Calculated properties

Sc3CoAl5 in Amm2 / DFT-r2SCAN / mean Bader basin volume (Sc): 12.3 Å³ / mean Bader basin volume (Co): 29.5 Å³ / mean Bader basin volume (Al): 18.4 Å³
YbTcRhSi2 in I-4m2 / DFT-r2SCAN / field gradient Vzz (Tc): 8.35 ×10²¹ V/m² / field gradient's asymmetry (Tc): 0.01 / quadrupole coupling size (Tc): 26.0 MHz / highest NQR line (Tc): 4.34 MHz / field gradient Vzz (Rh): 8.60 ×10²¹ V/m² / field gradient's asymmetry (Rh): 0.00
Pd2CuP in Pnma / DFT-r2SCAN / mean Bader basin volume (Pd): 15.6 Å³ / mean Bader basin volume (Cu): 11.7 Å³ / mean Bader basin volume (P): 13.1 Å³
K3Ce3PuO8 in R-3m / r²SCAN+U / energy above hull: 36 meV/atom / density: 5.31 g/cm³
AlP3O9 in Cc / DFT-r2SCAN / electrons per atom (filled shells, Al 3p): 0.8 / band centre from the valence band top (filled shells, Al 3p): -5.55 eV / electrons per atom (filled shells, P 3p): 1.1 / band centre from the valence band top (filled shells, P 3p): -6.06 eV / electrons per atom (filled shells, O 2p): 5.1 / band centre from the valence band top (filled shells, O 2p): -3.10 eV
HfZrTiRh in Imm2 / DFT-r2SCAN / quadrupole coupling size (Zr): 32.2 MHz / highest NQR line (Zr): 9.63 MHz / field gradient Vzz (Ti): 2.37 ×10²¹ V/m² / field gradient's asymmetry (Ti): 0.87 / quadrupole coupling size (Ti): 14.2 MHz / highest NQR line (Ti): 2.79 MHz
Pd3Au2 in P21/m / DFT-r2SCAN / volume: 16.0 Å³/atom
C13H13Cl2NO in P21 / r²SCAN+rVV10 / mean Bader charge (C): 0.09 e / mean Bader charge (H): 0.05 e / mean Bader charge (O): -0.73 e / mean Bader charge (N): -0.55 e / mean Bader charge (Cl): -0.24 e